{"formula": "orthorhombic Sc2Rh5Si", "sg": "Pbam, no. 55", "xc": "DFT (r2SCAN)", "real part of the dielectric constant at a wavelength of 633 nm": 9.7, "ε_2 at 633 nm": 22}
{"formula": "tetragonal Ca4Au3As", "sg": "I4/mmm, no. 139", "xc": "DFT (r2SCAN)", "real part of the dielectric constant at a wavelength of 633 nm": -3.4, "ε_2 at 633 nm": 24}
{"formula": "hexagonal Zr4GaC2Sb", "sg": "P-6m2, no. 187", "xc": "DFT (r2SCAN)", "real part of the dielectric constant at a wavelength of 633 nm": -3.1, "ε_2 at 633 nm": 16}
{"formula": "tetragonal SrAlSi", "sg": "I41md, no. 109", "xc": "DFT (r2SCAN)", "real part of the dielectric constant at a wavelength of 633 nm": 4.4, "ε_2 at 633 nm": 11}
{"formula": "cubic Mg2PtAg", "sg": "Fm-3m, no. 225", "xc": "DFT (r2SCAN)", "real part of the dielectric constant at a wavelength of 633 nm": -13, "ε_2 at 633 nm": 6.4}
{"formula": "tetragonal Pt9AuGa2", "sg": "P4/mmm, no. 123", "xc": "DFT (r2SCAN)", "real part of the dielectric constant at a wavelength of 633 nm": -5.5, "ε_2 at 633 nm": 33}
{"formula": "tetragonal Y2CrGaC", "sg": "P4/mmm, no. 123", "xc": "DFT (r2SCAN)", "real part of the dielectric constant at a wavelength of 633 nm": 6.8, "ε_2 at 633 nm": 19}
{"formula": "orthorhombic La2Ga3Sn3", "sg": "Pmmm, no. 47", "xc": "DFT (r2SCAN)", "real part of the dielectric constant at a wavelength of 633 nm": -19, "ε_2 at 633 nm": 26}
{"formula": "tetragonal YScRh2", "sg": "P4/mmm, no. 123", "xc": "DFT (r2SCAN)", "real part of the dielectric constant at a wavelength of 633 nm": -4.8, "ε_2 at 633 nm": 10}
{"formula": "monoclinic AgInTiTe3", "sg": "P21/m, no. 11", "xc": "r2SCAN+rVV10", "real part of the dielectric constant at a wavelength of 633 nm": 11, "ε_2 at 633 nm": 19}
{"formula": "trigonal LaSc3Al8", "sg": "P3m1, no. 156", "xc": "DFT (r2SCAN)", "real part of the dielectric constant at a wavelength of 633 nm": -1.7, "ε_2 at 633 nm": 29}
{"formula": "monoclinic BaPd2Sb2", "sg": "P21/m, no. 11", "xc": "r2SCAN+rVV10", "real part of the dielectric constant at a wavelength of 633 nm": -4.8, "ε_2 at 633 nm": 8.9}